{"compound": "hexagonal VSi2", "system": "-2.4% uniaxial strain along [11-20]", "method": "CHGNet 0.3.0 (machine-learned potential)", "energy relative to the unstrained structure [meV atom⁻¹]": 2.032, "σ (uniaxial, tension positive) [GPa]": -2.513}
{"compound": "TiSSe", "space_group": "P-3m1", "method": "rVV10", "remark": "without LO-TO splitting", "maximum zone-center phonon frequency (no LO-TO splitting) [cm^-1]": 348}
{"compound": "KRb3Pd2O4", "space_group": "Cm", "method": "HSE06", "remark": "doubtful: it includes the strain energy of another functional's geometry", "excess enthalpy over a mechanical mixture of Immm Rb2PdO2 and Immm K2PdO2 [meV atom⁻¹]": 3.708}
{"compound": "KAgSe", "space_group": "Cmcm", "method": "HSE06", "computed minimum direct band gap [eV]": 2.985}
{"compound": "Sn3S2Se4", "space_group": "P-3m1", "method": "LDA", "remark": "doubtful: it includes the strain energy of another functional's geometry", "ΔE_f [eV atom⁻¹]": -0.37}
{"compound": "BaLaMg2", "space_group": "P4/mmm", "method": "MACE-MPA-0 (machine-learned potential)", "G_VRH [GPa]": 14.40, "Hill-averaged Young's modulus [GPa]": 36.32, "single-crystal elastic constant C11 [GPa]": 55.62, "single-crystal elastic constant C12 [GPa]": 1.77, "single-crystal elastic constant C13 [GPa]": 18.56, "single-crystal elastic constant C33 [GPa]": 39.30}
{"compound": "HgZn3STe3", "space_group": "P3m1", "system": "+2.4% biaxial strain in the (10-10) plane, other dimensions held", "method": "GAM", "energy relative to the unstrained structure [meV atom⁻¹]": 7.329, "average in-plane stress (σ_xx + σ_yy)/2 (tensile > 0) [GPa]": 1.673}
{"compound": "YAgIn5", "space_group": "P4/mmm", "method": "PBEsol", "resistivity ρ at 300 K [μΩ-cm]": 19.3}
{"compound": "CdRuPdIn", "space_group": "F-43m", "method": "HISS+SOC", "atomic volume [Å3/atom]": 16.5}
{"compound": "NaLuBi2O6", "space_group": "R3", "method": "HSE06", "m_e* [m0]": 0.45}
{"compound": "chalcopyrite ZnSiP2", "system": "-1% uniaxial strain along [110]", "method": "PBEsol", "energy relative to the unstrained structure [meV atom⁻¹]": 0.841, "σ (uniaxial, tension positive) [GPa]": -1.446}
{"compound": "scheelite-type YVO4", "method": "PET-OMAD-S (machine-learned potential)", "single-crystal elastic constant C44 [GPa]": 61.51, "Γ-point frequency of the computational cell's topmost phonon branch [cm^-1]": 818.4, "Poisson's ratio (Voigt–Reuss–Hill average)": 0.317, "longitudinal sound velocity v_l (polycrystalline) [km/s]": 6.933, "transverse elastic wave velocity in the polycrystal [km/s]": 3.589, "elastic-constant Debye temperature T_D [K]": 528.5, "experimental value": "YVO4 (I41/amd): Poisson's ratio = 0.33 (single crystal, Nd-doped)"}
{"compound": "Nb4Ru", "space_group": "R-3m", "method": "PET-OMat-S (machine-learned potential)", "K_0 [GPa]": 195}
{"compound": "In3GaAs3Sb", "space_group": "Pmm2", "method": "HSE06", "atomic volume [Å3/atom]": 28.5}
{"compound": "Au2Al", "space_group": "Cmc2_1", "method": "r²SCAN-L", "atomic volume [Å3/atom]": 17.5}
{"compound": "Y2Se3", "space_group": "R-3c", "method": "HSE06", "lowest ω_opt(Γ) (< 0 if imaginary) [cm^-1]": 63.72}
{"compound": "MgBeGeSiAs4", "space_group": "I-4", "method": "SevenNet-0 (machine-learned potential)", "K_0 [GPa]": 62}
{"compound": "ZrTiSi2", "space_group": "Pmc2_1", "method": "PBEsol", "λ": 0.134, "electron mean free path λ (300 K) [nm]": 14.53}
{"compound": "MoVFeAl", "space_group": "P4mm", "method": "PBEsol", "total magnetic moment per atom [μB/atom]": 0.58}
{"compound": "Zr2PdPt3Al2", "space_group": "P3m1", "method": "r2SCAN", "atomic volume [Å3/atom]": 17.1}
{"compound": "ScGa2Al2N5", "space_group": "R3m", "system": "+1% biaxial strain in the (0001) plane, other dimensions held", "method": "evGW0@r²SCAN", "computed VBM–CBM gap [eV]": 3.85}
{"compound": "Ti4IrRh", "space_group": "P4/mmm", "method": "HSE06", "K_0 [GPa]": 194}
{"compound": "Ga2AlB3N2P4", "space_group": "Cm", "system": "+1.5% biaxial strain in the (001) plane", "method": "r2SCAN", "computed VBM–CBM gap [eV]": 0.51}
{"compound": "Zr2SiGe", "space_group": "Pmn2_1", "method": "PET-MAD-S 1.6 (machine-learned potential)", "atomic volume [Å3/atom]": 18.3}
{"compound": "Cs4Pt2S2TeSe", "space_group": "Cm", "method": "LDA", "remark": "doubtful: it includes the strain energy of another functional's geometry", "ΔE_f [eV atom⁻¹]": -0.96}
{"compound": "FrYSe2", "space_group": "R-3m", "system": "+0.8% uniaxial strain along [11-20]", "method": "PBEsol", "remark": "without LO-TO splitting", "maximum zone-center phonon frequency (no LO-TO splitting) [cm^-1]": 199}
{"compound": "Fe2Co3Sn", "space_group": "P-3m1", "method": "r2SCAN", "crystal density [g/cm³]": 8.857, "mean nearest-neighbour (NN) spacing [angstrom]": 2.468, "unit-cell parameter a [angstrom]": 4.136, "unit cell dimension c [angstrom]": 5.153, "mean distance between the tin site and the 8 closest atoms [angstrom]": 2.583}
{"compound": "BaGe2", "space_group": "I4_1/amd", "system": "on the lattice of BaSi2", "method": "PBEsol", "remark": "doubtful: two programs disagree under PBEsol", "ρ_0 × λ (∥ c) [10⁻¹⁶ Ω m²]": 40.14}
{"compound": "MgScCu2", "space_group": "P63/mmc", "method": "PET-OMat-S (machine-learned potential)", "G_VRH [GPa]": 28.27, "Hill-averaged Young's modulus [GPa]": 75.60, "single-crystal elastic constant C11 [GPa]": 112.2, "single-crystal elastic constant C12 [GPa]": 62.37, "single-crystal elastic constant C13 [GPa]": 50.96, "single-crystal elastic constant C33 [GPa]": 143.4}
{"compound": "KAuC2", "space_group": "P4/mmm", "method": "evGW@r²SCAN", "computed minimum direct band gap [eV]": 4.355}
{"compound": "Zr3AgZn2", "space_group": "P4mm", "method": "MACE-MPA-0 (machine-learned potential)", "K_0 [GPa]": 90}
{"compound": "RuW2C2N", "space_group": "Amm2", "method": "PET-OMAD-S (machine-learned potential)", "atomic volume [Å3/atom]": 10.1}